## IrCoSi [P4/nmm]
LDA results
ΔE_f: -0.48 eV per atom

## GaInN2 [P-3m1]
RPA@r2SCAN results
ΔE_f: -0.05 eV per atom

## Fe3As2O8 [P-1]
HSE06 results
ΔE_f: -1.49 eV per atom

## Si5C3Ge2 [P3m1]
WC results
remark: doubtful: it includes the strain energy of another functional's geometry
ΔE_f: 0.29 eV per atom

## CuHg2GaSe3S [Cc]
MS0 results
remark: doubtful: it includes the strain energy of another functional's geometry
ΔE_f: -0.33 eV per atom

## Zr2IrNi3Si4 [P-4m2]
PBEsol results
ΔE_f: -0.91 eV per atom

## LiH2OCl [Pmma]
PBEsol results
ΔE_f: -1.43 eV per atom
experiment: LiH2OCl (phase not stated): formation enthalpy = -170.31 kcal/mol (298 K)

## BaAg2SnSe3Te [P1]
r2SCAN results
ΔE_f: -0.81 eV per atom

## Ge7Si6C3 [R3m]
rSCAN results
remark: doubtful: it includes the strain energy of another functional's geometry
ΔE_f: 0.42 eV per atom

## PbSnZnSe3 [P21/m]
PBEsol results
ΔE_f: -0.47 eV per atom

## Fe2Ir5Si [Pbam]
PBEsol results
remark: not the ground state
ΔE_f: -0.16 eV per atom

## CaLaY2Te4 [Imma], Imma order with 62% unlike pairs
r2SCAN results
ΔE_f: -1.68 eV per atom

## Zn2SnSiBi4 [I-4]
PET-OMAD-S (machine-learned potential) results
ΔE_f: 0.18 eV per atom

## IrCuO4 [Cmmm]
r2SCAN+rVV10 results
ΔE_f: -0.78 eV per atom

## Sr2MgAl7 [P-4m2]
HSE06 results
ΔE_f: -0.25 eV per atom

## YSc2Si4 [Immm]
r2SCAN results
ΔE_f: -0.79 eV per atom

## Ni3P2 [P-4m2]
PET-OMat-S (machine-learned potential) results
ΔE_f: -0.42 eV per atom

## In2HfC [P63/mmc]
LDA results
ΔE_f: 0.75 eV per atom

## La2PbZrO6 [R3]
vdW-DF-C09 results
remark: doubtful: it includes the strain energy of another functional's geometry
ΔE_f: -3.25 eV per atom

## Li2ZnGeSe4 [I-42m]
r2SCAN results
ΔE_f: -0.90 eV per atom

## PbSn2MgTe4 [Pmm2]
PBEsol results
ΔE_f: -0.42 eV per atom

## Fe2B3 [Cmcm]
PBEsol results
ΔE_f: -0.27 eV per atom

## Nb10Cr [C2/m]
MACE-MPA-0 (machine-learned potential) results
ΔE_f: 0.02 eV per atom

## NiGeO3 [Cmcm]
vdW-DF-cx results
remark: doubtful: it includes the strain energy of another functional's geometry
ΔE_f: -1.22 eV per atom

## TaMoW2 [Fm-3m]
HSE06 results
ΔE_f: -0.07 eV per atom

## Pb5S2Se2Te [C2/m]
r2SCAN results
remark: doubtful: it includes the strain energy of another functional's geometry
ΔE_f: -0.62 eV per atom

## Pd2Se3 [R-3m]
r2SCAN-L results
remark: doubtful: it includes the strain energy of another functional's geometry
ΔE_f: -0.26 eV per atom

## HfPd6Al [Amm2]
mBEEF results
remark: doubtful: it includes the strain energy of another functional's geometry
ΔE_f: -0.85 eV per atom

## Mg5Cd3 [Cmmm]
BEEF-vdW results
remark: doubtful: it includes the strain energy of another functional's geometry
ΔE_f: -0.05 eV per atom

## GeC [P-6m2]
PET-MAD-S 1.6 (machine-learned potential) results
ΔE_f: 1.66 eV per atom

## AgCuCl6 [P312]
r2SCAN results
ΔE_f: -0.31 eV per atom

## NbMoC2 [P-6m2]
HSE06 results
ΔE_f: -0.20 eV per atom